{"compound": "one H2 molecule on a suspended pristine bilayer of hexagonal SiO2", "method": "HSE06-D3(BJ) on r2SCAN+rVV10 geometries", "remark": "r2SCAN+rVV10 missed its lab check on the few such cases measured; partly strain, at r2SCAN+rVV10's lattice constant", "ΔE (free gas → permeation TS) [eV]": 0.185, "activation energy for permeation from the physisorbed state [eV]": 0.247, "maximum energy along the penetration path relative to the in-pore well [eV]": 0.277}
{"compound": "InGaZnO4", "space_group": "P2/m", "system": "Li on Zn's site next to a vacancy of O, with its cations ordered, in its lowest form at each charge", "method": "DD-r2SCAN", "remark": "not checked against measurements", "transition level (+1/−1) above E_v [eV]": 3.45, "pressure derivative of the (+1/-1) level position above the valence-band maximum [meV/GPa]": -9, "rate of change with pressure of E_C − E_T for the (+1/-1) level [meV/GPa]": 32}
{"compound": "amorphous HfO2 with 6.7 OH per 100 Å² of surface", "system": "reaction O-H* + MoCl5 → O-MoCl4* + HCl at a full inhibitor layer of ethanol (bound by EtOH + OH* → C2H5O* + H2O; 5.9 per nm²), surface cell area 1.19 nm²", "method": "optB88-vdW//r2SCAN+rVV10", "remark": "not checked against measurements; from a constrained structure, not a true saddle; one patch of a glass that a learned potential made", "ΔE_TS (vs. separated reactants) [eV]": 0.21, "energy barrier with respect to the adsorbed state [eV]": 1.12, "shift of the transition-state energy by the inhibitor, inhibited less uninhibited surface, each at its best site [eV]": 2.10}
{"compound": "O_i at the asymmetric 77° GB (9 -5 -4 -3)/(-3 8 -5 -7), hcp Ru", "system": "site no. 85 of 116 in order of increasing energy from a machine-learning potential, 1.09 solutes per nm²", "method": "LAK + Landauer transport", "remark": "the same calculation in r2SCAN missed its lab check on pure metals' clean boundaries; may depend on the cell's size", "solute-induced increase in specific grain boundary resistance [fΩ m²]": 0.127, "specific resistance (resistance × area) [fΩ m²]": 0.839, "average electron reflection coefficient, incident from the (9 -5 -4 -3) grain [%]": 55.5, "average electron reflection coefficient, incident from the (-3 8 -5 -7) grain [%]": 58.9, "Landauer conductance per unit cross-sectional area [×10¹⁵ S/m²]": 0.6818}
{"compound": "c-silicon", "system": "Ti interstitial, charge +1, spin 3/2, about Td symmetry, nucleus: Si with 4 Si at 2.33 to 2.36 Å, 4.8 Å from the atom with the most spin, mean of 4 alike", "method": "HSE06", "net unpaired spin inside the atomic Voronoi polyhedron [electrons]": 0.010, "s-orbital spin population in the atom's PAW sphere [electrons]": 0.003, "integrated d spin density inside the atomic PAW sphere [electrons]": 0.002}